Crystal  Symmetry  Theory  Remark  Result  measured
Co2 Fe1 Ni1  P4mm, #99  MEAM (force field)  -  VRH shear modulus G 75.17 GPa; Young's modulus E in the Hill approximation 199.8 GPa; second-order elastic constant C$_{11}$ 338.2 GPa; second-order elastic constant C$_{12}$ 90.21 GPa; second-order elastic constant C$_{13}$ 153.4 GPa; second-order elastic constant C$_{33}$ 278.8 GPa  -
Bi1 Sb1 Sc2 Te6  Pm, #6  rVV10  -  VRH shear modulus G 20.07 GPa; Young's modulus E in the Hill approximation 50.43 GPa; Poisson's ratio from the Hill-averaged bulk and shear moduli 0.256; hole eff. mass (directional harmonic avg.) 0.550 m_0  -
Co4 Mo4 Rh7 Ru1  Fmm2, #42  PET-OMat-S (machine-learned potential)  -  VRH shear modulus G 131.2 GPa; Young's modulus E in the Hill approximation 332.9 GPa; highest phonon frequency at q = 0 for the cell used in the calculation 245.4 cm^-1; excess enthalpy over a mechanical mixture of Pmm2 MoRu$_{2}$Co and Pmm2 MoRh$_{2}$Co -1.458 meV per atom; Poisson's ratio from the Hill-averaged bulk and shear moduli 0.269; longitudinal acoustic velocity (polycrystalline average) 6.115 km s⁻¹  -
In2Al5GaTe2Se2S4  Cm  PET-OMAD-S+D3(BJ) (machine-learned potential)  -  VRH shear modulus G 16.52 GPa; Young's modulus E in the Hill approximation 43.10 GPa; highest phonon frequency at q = 0 for the cell used in the calculation 446.0 cm^-1; excess enthalpy over a mechanical mixture of Cm In$_{2}$Al$_{5}$GaTe$_{4}$S$_{4}$ and Cm In$_{2}$Al$_{5}$GaSe$_{4}$S$_{4}$ 1.436 meV per atom; Poisson's ratio from the Hill-averaged bulk and shear moduli 0.304  -
C2 Cs1 Pt1 Rb1  P3m1, #156  GGA-PBEsol  -  VRH shear modulus G 16.34 GPa; Young's modulus E in the Hill approximation 42.98 GPa; second-order elastic constant C$_{11}$ 36.00 GPa; second-order elastic constant C$_{12}$ 19.09 GPa; second-order elastic constant C$_{13}$ 10.64 GPa  -
Br1 Cd1 I5 In1 Rb1  P1, #1  MACE-MPA-0+D3(BJ) (machine-learned potential)  doubtful: it relaxed to a cell whose proportions differ from the given one's by over 8%  VRH shear modulus G 4.48 GPa; Young's modulus E in the Hill approximation 12.03 GPa; highest phonon frequency at q = 0 for the cell used in the calculation 161.2 cm^-1; excess enthalpy over a mechanical mixture of P312 RbCdInBr$_{6}$ and P312 RbCdInI$_{6}$ -6.036 meV per atom; Poisson's ratio from the Hill-averaged bulk and shear moduli 0.343; longitudinal acoustic velocity (polycrystalline average) 1.999 km s⁻¹  -
Be1 Mn5 Te6  Cm, #8  GGA-PBEsol  not the ground state  VRH shear modulus G 12.05 GPa; Young's modulus E in the Hill approximation 32.62 GPa; highest phonon frequency at q = 0 for the cell used in the calculation 406.2 cm^-1; maximum site-projected spin moment 4.405 Bohr magnetons; excess enthalpy over a mechanical mixture of F-43m BeTe and F-43m MnTe 9.124 meV per atom; Poisson's ratio from the Hill-averaged bulk and shear moduli 0.354  -
Co2 Ni3  I4/mmm, #139  PET-OMat-S (machine-learned potential)  -  VRH shear modulus G 96.93 GPa; Young's modulus E in the Hill approximation 249.1 GPa; Poisson's ratio from the Hill-averaged bulk and shear moduli 0.285; longitudinal acoustic velocity (polycrystalline average) 5.970 km s⁻¹; transverse sound velocity v$_{t}$ of the polycrystalline aggregate 3.274 km s⁻¹; θ$_{D}$ from elastic constants 491.7 K  Co0.4Ni0.6 (alloy, Fm-3m): Young's modulus = 199.07 GPa (film, electrodeposited)
cadmium germanium phosphide chalcopyrite  -  SevenNet-0 (machine-learned potential)  -  VRH shear modulus G 20.54 GPa; Young's modulus E in the Hill approximation 55.40 GPa; second-order elastic constant C$_{11}$ 85.57 GPa; second-order elastic constant C$_{12}$ 51.87 GPa; second-order elastic constant C$_{13}$ 49.78 GPa; second-order elastic constant C$_{33}$ 75.99 GPa  -
Al8 Cu1  I4/mmm, #139  EAM (force field)  -  VRH shear modulus G 37.54 GPa; Young's modulus E in the Hill approximation 100.7 GPa; second-order elastic constant C$_{11}$ 163.1 GPa; second-order elastic constant C$_{12}$ 57.48 GPa; second-order elastic constant C$_{13}$ 92.61 GPa; second-order elastic constant C$_{33}$ 139.2 GPa  -
C5 Nb1 Ta3  Cm, #8  PET-OMat-S (machine-learned potential)  -  VRH shear modulus G 157.7 GPa; Young's modulus E in the Hill approximation 390.5 GPa; highest phonon frequency at q = 0 for the cell used in the calculation 686.3 cm^-1; excess enthalpy over a mechanical mixture of I4/m Ta$_{4}$C$_{5}$ and I4/m Nb$_{4}$C$_{5}$ 0.955 meV per atom; Poisson's ratio from the Hill-averaged bulk and shear moduli 0.238; longitudinal acoustic velocity (polycrystalline average) 6.591 km s⁻¹  -
Br2 I4 Mg2 Mn1  C2/m, #12  rVV10  -  VRH shear modulus G 9.99 GPa; Young's modulus E in the Hill approximation 25.74 GPa; highest phonon frequency at q = 0 for the cell used in the calculation 239.4 cm^-1; maximum site-projected spin moment 4.495 Bohr magnetons; excess enthalpy over a mechanical mixture of P-31m Mg$_{2}$MnI$_{6}$ and P-31m Mg$_{2}$MnBr$_{6}$ 7.968 meV per atom; Poisson's ratio from the Hill-averaged bulk and shear moduli 0.288  -
Ag2 Ca1 Mg4  P4$_{2}$/mnm, #136  PET-OMAD-S (machine-learned potential)  -  VRH shear modulus G 18.49 GPa; Young's modulus E in the Hill approximation 48.65 GPa; second-order elastic constant C$_{11}$ 55.77 GPa; second-order elastic constant C$_{12}$ 33.40 GPa; second-order elastic constant C$_{13}$ 37.21 GPa; second-order elastic constant C$_{33}$ 73.91 GPa  -
Al1 In4 P3 Sb2  Imm2, #44  MACE-MPA-0 (machine-learned potential)  -  VRH shear modulus G 23.89 GPa; Young's modulus E in the Hill approximation 62.89 GPa; highest phonon frequency at q = 0 for the cell used in the calculation 341.2 cm^-1; Poisson's ratio from the Hill-averaged bulk and shear moduli 0.316; empirical-model Hv 3.607 GPa; longitudinal acoustic velocity (polycrystalline average) 4.314 km s⁻¹  -
Hf4 N4 Nb1  I4/m, #87  MACE-MPA-0 (machine-learned potential)  -  VRH shear modulus G 114.5 GPa; Young's modulus E in the Hill approximation 297.7 GPa; second-order elastic constant C$_{11}$ 380.6 GPa; second-order elastic constant C$_{12}$ 196.6 GPa; second-order elastic constant C$_{13}$ 149.1 GPa; second-order elastic constant C$_{33}$ 483.7 GPa  -
Hf1 N2 Zn1  I-42d, #122  MACE-MPA-0 (machine-learned potential)  -  VRH shear modulus G 38.00 GPa; Young's modulus E in the Hill approximation 101.9 GPa; second-order elastic constant C$_{11}$ 117.4 GPa; second-order elastic constant C$_{12}$ 87.95 GPa; second-order elastic constant C$_{13}$ 93.22 GPa; second-order elastic constant C$_{33}$ 212.5 GPa  -
Al2 Cu2 Pt1  P3m1, #156  MACE-MPA-0 (machine-learned potential)  -  VRH shear modulus G 53.01 GPa; Young's modulus E in the Hill approximation 139.2 GPa; second-order elastic constant C$_{11}$ 192.1 GPa; second-order elastic constant C$_{12}$ 91.76 GPa; second-order elastic constant C$_{13}$ 71.27 GPa; second-order elastic constant C$_{33}$ 266.0 GPa  -
Ga1 In1 N1 Ni6  F-43m, #216  MACE-MPA-0 (machine-learned potential)  -  VRH shear modulus G 50.74 GPa; Young's modulus E in the Hill approximation 137.2 GPa; highest phonon frequency at q = 0 for the cell used in the calculation 523.1 cm^-1; excess enthalpy over a mechanical mixture of Fm-3m Ni$_{6}$In$_{2}$N and Fm-3m Ni$_{6}$Ga$_{2}$N 14.33 meV per atom; Poisson's ratio from the Hill-averaged bulk and shear moduli 0.352; longitudinal acoustic velocity (polycrystalline average) 5.061 km s⁻¹  -
CsKMgPb  P21/m  PET-MAD-S 1.6 (machine-learned potential)  -  VRH shear modulus G 5.33 GPa; Young's modulus E in the Hill approximation 13.69 GPa; Poisson's ratio from the Hill-averaged bulk and shear moduli 0.283  -
Ga2 La1 Si2  P-3m1, #164  PET-OMAD-S (machine-learned potential)  -  VRH shear modulus G 26.58 GPa; Young's modulus E in the Hill approximation 70.85 GPa; second-order elastic constant C$_{11}$ 100.7 GPa; second-order elastic constant C$_{12}$ 62.57 GPa; second-order elastic constant C$_{13}$ 48.05 GPa; second-order elastic constant C$_{33}$ 118.0 GPa  -
Co4 Ni1 V1  C2/m, #12  SevenNet-0 (machine-learned potential)  -  VRH shear modulus G 58.27 GPa; Young's modulus E in the Hill approximation 156.2 GPa; highest phonon frequency at q = 0 for the cell used in the calculation 275.8 cm^-1; excess enthalpy over a mechanical mixture of C2/m VNi$_{5}$ and C2/m VCo$_{5}$ 19.17 meV per atom; Poisson's ratio from the Hill-averaged bulk and shear moduli 0.340; longitudinal acoustic velocity (polycrystalline average) 5.212 km s⁻¹  -
Ba2 Br2 C1 N2  C2/m, #12  GGA-PBEsol  -  VRH shear modulus G 11.10 GPa; Young's modulus E in the Hill approximation 30.25 GPa; Poisson's ratio from the Hill-averaged bulk and shear moduli 0.363; longitudinal acoustic velocity (polycrystalline average) 3.433 km s⁻¹; transverse sound velocity v$_{t}$ of the polycrystalline aggregate 1.594 km s⁻¹; θ$_{D}$ from elastic constants 180.9 K  -
HfFeNiSi2  I-4m2  PET-OMat-S (machine-learned potential)  -  VRH shear modulus G 95.21 GPa; Young's modulus E in the Hill approximation 244.4 GPa; second-order elastic constant C$_{11}$ 283.7 GPa; second-order elastic constant C$_{12}$ 139.6 GPa; second-order elastic constant C$_{13}$ 134.9 GPa; second-order elastic constant C$_{33}$ 306.3 GPa  -
As4 Ga3 In2 P1  Imm2, #44  PET-OMat-S+D3(BJ) (machine-learned potential)  -  VRH shear modulus G 31.41 GPa; Young's modulus E in the Hill approximation 80.56 GPa; Poisson's ratio from the Hill-averaged bulk and shear moduli 0.283; empirical-model Hv 4.742 GPa; longitudinal acoustic velocity (polycrystalline average) 4.459 km s⁻¹; transverse sound velocity v$_{t}$ of the polycrystalline aggregate 2.454 km s⁻¹  -
Cd1 Hg1 Se2  Cm, #8  Stillinger-Weber (force field)  -  VRH shear modulus G 24.52 GPa; Young's modulus E in the Hill approximation 63.65 GPa; Poisson's ratio from the Hill-averaged bulk and shear moduli 0.298; longitudinal acoustic velocity (polycrystalline average) 3.489 km s⁻¹; transverse sound velocity v$_{t}$ of the polycrystalline aggregate 1.871 km s⁻¹; θ$_{D}$ from elastic constants 205.1 K  -
Al2 Pd1 Pt8  C2/m, #12  EAM (force field)  -  VRH shear modulus G 60.86 GPa; Young's modulus E in the Hill approximation 168.9 GPa; Poisson's ratio from the Hill-averaged bulk and shear moduli 0.387; longitudinal acoustic velocity (polycrystalline average) 4.369 km s⁻¹; transverse sound velocity v$_{t}$ of the polycrystalline aggregate 1.874 km s⁻¹; θ$_{D}$ from elastic constants 255.7 K  -
O6 Sc1 Ta1 Zr1  P4$_{2}$nm, #102  SevenNet-l3i5 (machine-learned potential)  -  VRH shear modulus G 87.62 GPa; Young's modulus E in the Hill approximation 228.9 GPa; second-order elastic constant C$_{11}$ 243.2 GPa; second-order elastic constant C$_{12}$ 171.6 GPa; second-order elastic constant C$_{13}$ 139.2 GPa; second-order elastic constant C$_{33}$ 413.7 GPa  -
Al2 Co1 Cu8 Pt3  Pm, #6  EAM (force field)  -  VRH shear modulus G 34.84 GPa; Young's modulus E in the Hill approximation 95.96 GPa; highest phonon frequency at q = 0 for the cell used in the calculation 361.4 cm^-1; excess enthalpy over a mechanical mixture of R3m Pt$_{2}$Cu$_{4}$Al and R3m Co$_{2}$Cu$_{4}$Al -11.37 meV per atom; Poisson's ratio from the Hill-averaged bulk and shear moduli 0.377; longitudinal acoustic velocity (polycrystalline average) 4.027 km s⁻¹  -
molybdenum trioxide  P4/nmm, #129  r2SCAN meta-GGA  -  VRH shear modulus G 75.70 GPa; Young's modulus E in the Hill approximation 185.8 GPa; second-order elastic constant C$_{11}$ 299.3 GPa; second-order elastic constant C$_{12}$ 151.5 GPa; second-order elastic constant C$_{13}$ 60.54 GPa; second-order elastic constant C$_{33}$ 95.70 GPa  -
Ag1 Cl6 Fr1 Sn1  P312, #149  HISS  -  VRH shear modulus G 4.12 GPa; Young's modulus E in the Hill approximation 11.20 GPa; second-order elastic constant C$_{11}$ 21.92 GPa; second-order elastic constant C$_{12}$ 13.96 GPa; second-order elastic constant C$_{13}$ 8.71 GPa; second-order elastic constant C$_{33}$ 15.87 GPa  -
Ba2 In1 Sr1  I-4, #82  PET-OMat-S (machine-learned potential)  -  VRH shear modulus G 4.47 GPa; Young's modulus E in the Hill approximation 12.07 GPa; second-order elastic constant C$_{11}$ 16.27 GPa; second-order elastic constant C$_{12}$ 12.35 GPa; second-order elastic constant C$_{13}$ 11.18 GPa; second-order elastic constant C$_{33}$ 20.15 GPa  -
Au1 Mg4 Pd5  P4/mmm, #123  PET-MAD-S 1.6 (machine-learned potential)  doubtful: the cell is unstable against strain in DFT  VRH shear modulus G 27.44 GPa; Young's modulus E in the Hill approximation 75.37 GPa; second-order elastic constant C$_{11}$ 104.3 GPa; second-order elastic constant C$_{12}$ 96.12 GPa; second-order elastic constant C$_{13}$ 92.74 GPa; second-order elastic constant C$_{33}$ 125.8 GPa  -